Computed values

pristine (001) facet of C54-type TiSi₂, C atom (in C3H9Si; bonded to 3 H and Si; one of 2 alike) of reacted SiMe3Cl (split into C3H9Si (on Si and Ti) and Cl (on Ti)), adsorbate coverage of 0.64 per nm²
functional: r²SCAN ΔSCF on r²SCAN+rVV10 geometries
remark: not checked against measurements; the thin slab distorts; the surface is metastable, as it has a lower form; other products may be lower
C 1s CLS (reference: C bonded to 3 H and Si in gaseous SiMe3Cl, adsorbate-free surface WF added): -1.97 eV
initial-state part of the C 1s shift (relative to C bonded to 3 H and Si in gaseous SiMe3Cl, after adding the adsorbate-free surface's work function): 0.07 eV
final-state (screening) part of the C 1s shift (relative to C bonded to 3 H and Si in gaseous SiMe3Cl, after adding the adsorbate-free surface's work function): -2.04 eV

amorphous In-Ga-Zn oxide (In:Ga:Zn = 1:1:4), O atom (bonded to 2 In, 1 Ga and 1 Zn; 3.99 Å from the defect) at an O vacancy (charge 0; the missing O was bonded to 1 Ga and 2 Zn; nearest metals Zn at 1.5 Å, Ga at 1.6 Å, Zn at 1.8 Å, Zn at 3.4 Å and In at 3.6 Å)
functional: HSE06 on r²SCAN geometries
remark: such values missed their lab check; a learned potential made the glass
oxygen-17 quadrupolar coupling C_Q: 3.65 MHz

reaction Co(iPr-dad)2* → Co(CH3CH(CH3)NCHCNCH(CH3)CH3)(iPr-dad)* + H* on Si-terminated CoSi2(111), iPr-dad: 1,4-diisopropyl-1,4-diazabutadiene
functional: harmonic transition-state theory on RPBE//rev-vdW-DF2
remark: close to its periodic image, so may depend on the cell's size
log10 of the reverse rate coefficient in s⁻¹ per surface site at 300 °C, for unit coverages of the reacting species: -3.6

Pb single atom on pristine GaS monolayer, free-standing
functional: HSE06+rVV10 on r²SCAN+rVV10 geometries
remark: not checked against measurements; assumes that the spin changes freely
through-plane migration barrier across the sheet from the landing site: 2.71 eV

one Mo atom adsorbed on two Re monolayers grown pseudomorphically on Ru(0001)
functional: r²SCAN+rVV10
remark: this method missed its lab check on metal adatoms; the added element's arrangement is assumed
adatom binding energy relative to the free atom (negative = bound): -4.589 eV

oxygen vacancy in amorphous In–Zn–O (In:Zn = 1:3), 153-atom model no. 2
functional: HSE06 (relaxed in HSE06) + transition-state theory with r²SCAN prefactors
remark: a learned potential made the glass; not checked against measurements
common logarithm of the defect's diffusion coefficient in cm² s⁻¹, charge state +2, 100 °C: -20.9
common logarithm of the defect's diffusion coefficient in cm² s⁻¹, charge state +2, 200 °C: -16.6
common logarithm of the defect's diffusion coefficient in cm² s⁻¹, charge state +2, 300 °C: -13.8
common logarithm of the defect's diffusion coefficient in cm² s⁻¹, charge state +2, 400 °C: -11.8

a-In–Ga–Zn–O with cation ratio In:Ga:Zn = 10:1:1, In atom (bonded to 5 O; to 6 O without the defect; 2.21 Å from the defect) at an O vacancy (charge +2; the missing O was bonded to 2 In and 1 Ga; nearest metals In at 2.0 Å, In at 2.2 Å, Ga at 2.3 Å, In at 3.6 Å and Zn at 3.8 Å)
functional: HSE06 on r²SCAN geometries
remark: such values missed their lab check, which had only other elements; a learned potential made the glass; includes a lasting rearrangement of the glass
¹¹⁵In NQCC (C_Q): 246 MHz

bulk GaAs (F-43m) in which 3.7% of the gallium sites are occupied by tin (impurity density 8.1×10²⁰ cm⁻³), periodic neutral impurities, r2SCAN lattice of the undoped host, spin-orbit coupling neglected
functional: r²SCAN
remark: not checked against measurements
height of the L valley above the bottom of the conduction band in the pure host: 0.410 eV
doping-induced change in the conduction valley offset E_L − E_c: -0.009 eV